At the PBE level, niobium phosphide (space group #109) shows an enthalpy of formation of -1.05 eV atom⁻¹. At the HSE06 level, Sn₂Ge₃Se₃Te₂ (space group #160) (-1.2% [010] uniaxial strain) (remark: doubtful: the step to a band edge, which was taken from another method's bands, may not hold here) shows a theoretical smallest direct gap of 0.280 eV. According to PBE, a two-dimensional crystal of gallium(II) sulfide has a VBM depth below vacuum of 6.24 eV. At the SevenNet-l3i5+D3(BJ) (machine-learned potential) level, Li2SbOF5 (space group P31) shows a mean atomic volume of 10.9 Å³/atom. At the LDA level, Si2GeSn (space group Pmm2) (+3% biaxial strain in the (001) plane) shows a d_max from Si to its first coordination shell of 2.567 Å and a relative change in the (001) interplanar spacing of -2.685 %. At the PBE+U level, Li2FeF5 (space group C2/c) shows a mean atomic volume of 11.0 Å³/atom. At the r2SCAN level, Ti₃Hf₂N₅ (space group #12) shows a density of states within about 0.2 eV of the Fermi energy of 0.402 states/eV per atom. At the WC level, BiInAg₅O₆ (space group #149) shows a density of states within about 0.4 eV of the Fermi energy of 0.166 states/eV per atom.